Simulation summary

When zinc-site osmium (Os<sub>Zn</sub>) in wurtzite zinc oxide in P6<sub>3</sub>mc (charge +3, spin 1/2, about Cs symmetry, nucleus: Zn with 3 O at 1.89 to 1.97 Å, 3.11 Å from the atom with the most spin) is calculated with DD-PBE0 on HSE06 geometries, the quadrupole coupling eQVzz/h of ⁶⁷Zn is 52.7 MHz and the net spin on the atom (in its Voronoi cell) is 0.009 electrons.

When a surface Ru atom (bonded to 9 Ru, and to C of the adsorbate; 1.2 Å below the adsorbate-free surface's top heavy atom) beside reacted ZnMe2 (split into CH3Zn (on Ru) and CH3 (on Ru)) on (2×2)-O/Ru(0001) (0.25 ML, hcp hollow) (surface concentration Γ = 0.99 nm⁻²) is calculated with r2SCAN+rVV10 (remark: other products may be lower), the shortest bond length Ru-Ru is 2.58 Å, the longest bond length Ru-Ru is 2.71 Å and the bond length Ru-C (to the adsorbate) is 2.13 Å.

We ran binary-encounter-Bethe (BEB) theory on G0W0 levels//ωB97X-D3(BJ) on gaseous NbF2Cl2 (name: dichlorodifluoroniobium) (remark: not checked against measurements) and found that its electron-impact ionization rate coefficient (Maxwellian electrons, kT = 2 eV) is 2.4e-16 m³/s, its electron-impact ionization rate coefficient (Maxwellian electrons, kT = 3 eV) is 2.1e-15 m³/s, its electron-impact ionization rate coefficient (Maxwellian electrons, kT = 5 eV) is 1.5e-14 m³/s and its electron-impact ionization rate coefficient (Maxwellian electrons, kT = 10 eV) is 8.4e-14 m³/s.

When dissociation of adsorbed SiH<sub>2</sub>Cl<sub>2</sub> into adsorbed SiH<sub>2</sub>Cl and adsorbed Cl on Ni-terminated δ-Ni<sub>2</sub>Si(100), axes ordered b < a < c, at a CO precoverage of 5.7 nm⁻² (1.05 nm² of surface per periodic cell) is calculated with harmonic transition-state theory on rev-vdW-DF2 (remark: this method missed its lab check on clean surfaces' barriers; the layer rearranges into a higher form than its reference, and a lower one may exist; an adsorbed state may be short-lived; the barrier may be too high, as the path starts above the reactants' lowest state; the saddle has no imaginary mode on a rigid slab; the barrier may be too low, as DFT didn't follow the whole path), the log10 of the forward rate constant in s⁻¹ (200 °C) is 2.0, the log10 of the forward rate constant in s⁻¹ (300 °C) is 3.9 and the log10 of the forward rate constant in s⁻¹ (400 °C) is 5.2.

We ran r2SCAN+rVV10 on the reaction Et* + H* → C2H6 (ligand's removal by adsorbed hydrogen; following C2H6 → Et* + H*) on bare Ta(110) (1.23 nm² cell) and found that its H-C distance at the transition state (a bond that the reaction forms) is 1.32 Å, its H-Ta distance at the transition state (a bond that the reaction breaks, shortest of 3) is 2.08 Å, its H-Ta distance at the transition state (a bond that the reaction breaks, longest of 3) is 3.64 Å, its C-Ta distance at the transition state (a bond that the reaction breaks, shortest of 4) is 2.43 Å, its C-Ta distance at the transition state (a bond that the reaction breaks, longest of 4) is 3.54 Å and its lower bound on the transition state's imaginary frequency is 666 cm-1.

When gaseous SnMe3(CH2Ph) (name: (benzyl)trimethyltin) is calculated with G0W0@ωB97X-D3(BJ)//ωB97X-D3(BJ), the binding energy of occupied level 1 (counted from the highest, with levels of like energy grouped) is 8.2 eV.

We ran optB88-vdW//rev-vdW-DF2 on Mo((CH3)3CN)2(N(CH3)2)2 adsorbed on Si-terminated tetragonal MoSi2(112) precovered with 1.8 (CH3)3CN per nm² (1.65 nm² of surface per periodic cell) (remark: the same calculation in rev-vdW-DF2 missed its lab check on clean surfaces; the surface itself rearranges) and found that its adsorption energy (negative if bound) is -1.84 eV and its change in adsorption energy from the clean surface (positive if weaker) is 1.42 eV.

When the Cl_O defect in a-In-Zn-O (In/Zn = 1/1) (in place of an O atom that had three In nearest neighbors at 2.08, 2.12 and 2.15 Å) is calculated with DFT-HSE06 (remark: a learned potential made the glass; not checked against measurements; one site in one model; one of its charges may have a lower form; may include the glass's own relaxation; includes a lasting rearrangement of the glass), the transition level below conduction band (+1/-1) is -0.71 eV.

We ran HSE06 ΔSCF on a Si atom (bonded to 3 O at 1.60 to 1.61 Å and 1 F at 1.60 Å; bonded to the added F; 2.6 Å into the amorphous SiO2 from the interface at the Si face (0001) of 4H-SiC) at an O vacancy with added F (charge 0; spin moment 1 μB; 1.0 Å into the amorphous SiO2 from the interface at the Si face (0001) of 4H-SiC) in a stack of SiO<sub>2</sub> on the {0001} faces of 4H-SiC (remark: atoms' shifts narrowly missed their lab check; one small model of the interface; the mean of any spin-split line; the frozen core made Si's shifts 12% too large in test molecules) and found that its core-level Si 2p binding-energy shift (relative to the same atom without the defect) is 0.77 eV.

We ran rev-vdW-DF2 on the band of the O-H stretch of weakly hydrogen-bonded OH bonded to Si (one mode per cell) at the reacting site after the step O-H* + Ru(EtCp)(dmpd) → O-Ru(dmpd)* + EtCpH (dmpd = 2,4-dimethylpentadienyl) on α-cristobalite SiO2(101) with 4.9 single silanols per nm² (1.6 nm² cell) (remark: not checked against measurements; the product may have lower forms) and found that its infrared intensity (per cell, field normal to the surface) is 230 km/mol.

We ran DD-PBE0 on HSE06 geometries on vanadium (V, which isn't a vacancy) on In's site in bixbyite In2O3 in Ia-3 (charge 0, spin 1, on the In site with 6 O at a mean 2.19 Å, about C2 symmetry, nucleus: In with 6 O at 2.18 to 2.22 Å, 3.8 Å from the atom with the most spin, mean of 2 alike) and found that its quadrupole coupling eQVzz/h of ¹¹⁵In is 149 MHz and its net spin on the atom (in its Voronoi cell) is 0.001 electrons.

We ran DFT-r2SCAN on a Ga atom (with a share of the trapped electrons; neighbours O at 1.92, 1.92 and 1.97 Å; nearest metal Ga at 2.50 Å; 1.87 Å from the defect) at an O vacancy (charge 0; the missing O was bonded to 4 Ga; nearest metals Ga at 1.9 Å, Ga at 1.9 Å, Ga at 2.4 Å, Ga at 2.8 Å and Ga at 3.1 Å) in amorphous indium-gallium oxide (1:5 In:Ga) (remark: such values missed their lab check; a learned potential made the glass; includes a lasting rearrangement of the glass) and found that its quadrupole coupling C_Q of ⁷¹Ga is -26.8 MHz and its field-gradient asymmetry η is 0.79.

We ran RPBE//rev-vdW-DF2 on IrO(EtCp) adsorbed on Ir(100) (remark: the same calculation in rev-vdW-DF2 missed its lab check; an adsorbate's ring lies on the surface, and has nearly left its metal) and found that its formation energy (against Ir(s), CH4(g), H2O(g) and H2(g)) is 8.20 eV.

We ran r2SCAN+rVV10 on MeOH adsorbed on zinc-blende ZnS(110), with one H2S for each top Zn, a third of them split into SH and H (molecularly adsorbed at 0.82 per nm²) (remark: the surface is metastable, as it has a lower form) and found that its shortest hydrogen bond (S-H···O, from the surface's H to the acceptor) is 1.78 Å, its largest change in O-H bond length on adsorption is 0.022 Å, its largest change in C-O bond length on adsorption is 0.006 Å and its largest change in C-H bond length on adsorption is -0.006 Å.

We ran RPBE//rev-vdW-DF2 on the dissociation of adsorbed cyclo[C(CH<sub>3</sub>)(SiH)CHCHCHCH] into adsorbed cyclo[C(CH<sub>3</sub>)(Si)CHCHCHCH] and adsorbed H on the Si-terminated (210) surface of HfSi (cell axes ordered b < c < a) and found that its activation barrier from the adsorbed reactant is 0.64 eV.

We ran PBEsol ΔSCF on r2SCAN+rVV10 geometries on a surface O atom (bonded to 2 Hf, and to Zr of the adsorbate; 0.6 Å below the adsorbate-free surface's top heavy atom) beside the adsorbed product of the step O-H* + O-Zr(OH)3* → (O)2Zr(OH)2* + H2O (earlier: ZrCl4 binds at O-H and loses Cl as HCl, then H2O replaces the grafted group's Cl with OH, releasing HCl (three times)) on hydroxylated m-HfO<sub>2</sub>(-111) slab with 2.3 singly coordinated and 2.3 bridge-bonded OH groups per nm² of surface (surface concentration Γ = 0.76 nm⁻²) (remark: its lab check passed, but had no case like this; the product may have lower forms) and found that its core-level O 1s binding energy (from the vacuum level of the adsorbate-free surface, calibrated to one measured line) is 535.60 eV and its core-level O 1s binding-energy shift (relative to the substrate's own line) is 0.25 eV.

We ran r2SCAN on HSE06 geometries on yttrium-site vanadium in bixbyite yttrium oxide (charge -1, spin 3/2, on the Y site with 6 O at a mean 2.28 Å, about S6 symmetry, nucleus: O with 3 Y at 2.22 to 2.28 Å and 1 V at 2.27 Å, 2.27 Å from the atom with the most spin, mean of 6 alike) (remark: in a test radical the isotropic part was over 25% off the all-electron value) and found that its isotropic ¹⁷O hyperfine coupling a is -0.54 MHz and its axial ¹⁷O hyperfine coupling b (A∥ = a + 2b) is 0.67 MHz.

When Ru(EtCp)2 adsorbed on GaN(0001), with OH on three in four of the top Ga atoms and H2O on the rest (coverage 0.95 per nm², intact) is calculated with r2SCAN+rVV10 (remark: not checked against measurements; the slab has an unscreened polarization field; the surface is metastable, as it has a lower form), the adsorption energy (negative if bound) is -0.85 eV.

We ran optB88-vdW//rev-vdW-DF2 on the reaction Rh(CH2CHCHCH2)(Cp)* → Rh(cyclo[CCHCHCHCH])(CH2CHCHCH2)* + H* on Rh(111) precovered with 12.7 H per nm² (1.57 nm² of surface per periodic cell) (remark: the same calculation in rev-vdW-DF2 missed its lab check on clean surfaces' barriers; the barrier may be too high, as the path starts above the reactants' lowest state) and found that its energy of the transition state relative to the gas-phase reactant is -0.57 eV and its energy of the transition state less that on the clean surface, both relative to the gas is 1.66 eV.

When ruthenium-site vanadium in Ru<sub>2</sub>Al<sub>3</sub> in I4/mmm (chemical potentials bounded by the elemental phases or spontaneous vacancy formation, competing compounds not considered) is calculated with RPBE on r2SCAN geometries (remark: not checked against measurements), the solution energy (Ru-rich, V from bulk V) is 1.41 eV and the solution energy (Al-rich, V from bulk V) is -0.28 eV.

We ran r2SCAN+rVV10 on the reaction Si-H + H2S → Si-SH + H2 of one molecule with one Si-H bond in amorphous SiC:H dielectric whose H atomic fraction is 42% (represented by Si<sub>40</sub>C<sub>44</sub>H<sub>60</sub>) (r(Si–H) = 1.49 Å, one bond selected for low E<sub>TS</sub>, attacked Si CN = 1 (H) + 3 (C), leaving H CN = 1 (Si)) (remark: the glass is a bond-switching model) and found that its zero-point correction to the energy of the molecule beside the bond before it reacts (relative to the free gas and the empty glass) is 0.07 eV, its zero-point correction to the transition-state energy (relative to the free gas and the empty glass) is -0.01 eV and its zero-point correction to the reaction energy (from the free gas and the empty glass, with the by-product removed to the gas) is -0.09 eV.

When an additional silver atom in the amorphous HfSiO<sub>4</sub> matrix (total cell charge -1, mean over cells of the lowest-energy site) is calculated with DFT-r2SCAN (remark: this method missed its lab check; a learned potential made the glass), the distance from Ag to its nearest atom is 2.60 Å.

When calcium- and hafnium-codoped wurtzite Al<sub>0.67</sub>Sc<sub>0.33</sub>N, with 4.17% and 4.17% of cation sites occupied, respectively (zero pressure, one Al<sub>28</sub>Sc<sub>16</sub>Hf<sub>2</sub>Ca<sub>2</sub>N<sub>48</sub> SQS, single-domain state) is calculated with DFT-r2SCAN (remark: the same calculation in r2SCAN+rVV10 missed its lab check), the piezoelectric constant d33 is 25.1 pm/V, the piezoelectric constant d31 is -9.2 pm/V, the piezoelectric constant d15 is -2.6 pm/V and the piezoelectric constant d33,f of a clamped film (along c) is 12.71 pm/V.

We ran DFT-r2SCAN on an As vacancy in the interface region of Al<sub>2</sub>O<sub>3</sub> on As-terminated In<sub>0.5</sub>Ga<sub>0.5</sub>As(001) (IF 1, upper As-terminated (001) In<sub>0.5</sub>Ga<sub>0.5</sub>As face against Al<sub>2</sub>O<sub>3</sub>, depth 3.8 Å in In<sub>0.5</sub>Ga<sub>0.5</sub>As, NN: 2 Ga, 2 In) (remark: one site in one model; shallow levels aren't counted; includes a wider rearrangement of the stack) and found that its stable charge across the gap of In0.5Ga0.5As is 1 e.

We ran HSE06 on r2SCAN geometries on an O atom (bonded to 1 Ga and 3 Zn; 3.19 Å from the defect) at interstitial H (charge -1; as H on metal; nearest metals In at 2.0 Å, In at 2.0 Å, Zn at 2.6 Å, Zn at 3.0 Å and Ga at 3.2 Å) in amorphous phase of In-Ga-Zn-O with 5:1:3 cation stoichiometry (remark: such values missed their lab check; a learned potential made the glass; usually not the lowest form at this charge) and found that its quadrupole coupling C_Q of ¹⁷O is 3.21 MHz.

When the gas-phase protolysis Cu(hfac)(vtms) + HI → Cu(vtms)I + Hhfac (Hhfac: hexafluoroacetylacetone (enol), hfac: hexafluoroacetylacetonate, vtms: vinyltrimethylsilane, SiC5H12) is calculated with transition-state theory with Eckart tunneling on PW6B95-D3(BJ)//ωB97X-D3(BJ) (remark: the same calculation in ωB97M-V missed its lab check on rates), the log10 of the rate constant in cm³ molecule⁻¹ s⁻¹ (100 °C, high-pressure limit) is -14.9, the log10 of the rate constant in cm³ molecule⁻¹ s⁻¹ (200 °C, high-pressure limit) is -14.8, the log10 of the rate constant in cm³ molecule⁻¹ s⁻¹ (300 °C, high-pressure limit) is -14.6 and the log10 of the rate constant in cm³ molecule⁻¹ s⁻¹ (400 °C, high-pressure limit) is -14.5.

We ran PBEsol on rescaled r2SCAN geometries on carbon trapped by the silicon vacancy in Mo<sub>3</sub>Si (trimolybdenum silicide) in Pm-3n (relative to the defect-free crystal, C adjacent to 6 Mo, CH<sub>4</sub> as C source and H<sub>2</sub> as by-product, pure Si as reservoir for the removed Si) (remark: not checked against measurements) and found that its solution energy (without zero-point energy) is 6.01 eV and its solution energy (with zero-point energy from r2SCAN) is 5.40 eV.

When Pd on Al's site in wurtzite AlN in P63mc (charge +2, spin 1/2, about Cs symmetry, nucleus: N with 3 Al at 1.90 to 1.95 Å and 1 Pd at 1.98 Å, 1.98 Å from the atom with the most spin, mean of 2 alike) is calculated with DD-PBE0 on HSE06 geometries, the isotropic ¹⁴N hyperfine coupling a is 12.2 MHz, the axial ¹⁴N hyperfine coupling b (A∥ = a + 2b) is 14.0 MHz, the quadrupole coupling eQVzz/h of ¹⁴N is 4.01 MHz and the net spin on the atom (in its Voronoi cell) is 0.255 electrons.

We ran r2SCAN-D4//ωB97X-D3(BJ) on the gas-phase dissociative ionization e⁻ + Hf(NMe2)(OH) → Hf(OH) + NMe2⁺ (rearranged) + 2 e⁻ (remark: not checked against measurements) and found that its thermochemical threshold energy at 0 K is 9.62 eV.

When an O atom (bonded to 3 In and 1 Ga at 1.85 to 2.59 Å) in amorphous phase of In-Ga-Zn-O with 3:1:1 cation stoichiometry (quenched structure 8, no defects) is calculated with r2SCAN with semicore states (remark: such values missed their lab check; a learned potential made the glass), the quadrupole coupling C_Q of ¹⁷O is 3.21 MHz.

When the first TS of Si-N bond scission by H<sub>3</sub>PO<sub>4</sub> in aqueous solution (SiF<sub>3</sub>-NHSi(NH<sub>2</sub>)<sub>3</sub> cluster model of silicon nitride) (3 further explicit waters, etchant at 1 mol/L, associative path; at this point: Si-O forms) is calculated with B3LYP-D4/C-PCM, the Si-N distance (bond to the leaving group) is 1.698 Å, the magnitude of the imaginary frequency is 174 cm-1, the Si-O distance (forming bond) is 2.278 Å and the angle between the forming bond and the bond to the leaving group is 85 degrees.

We ran DFT-r2SCAN on one additional Ar atom incorporated in an amorphous TaN matrix (in one cell, at the most stable site, with nearby atoms N 2.54, Ta 2.62, N 2.71, Ta 2.77, N 2.79, N 2.80, Ta 2.85, N 2.91, Ta 3.34 Å away) (remark: a most stable site has a host atom moved to another place, and a lower one may have been missed; a learned potential made the glass) and found that its Bader charge of Ar is -0.06 e, its rough partial volume of Ar is 11.1 Å³ and its largest displacement of a host atom (one of N) is 2.37 Å.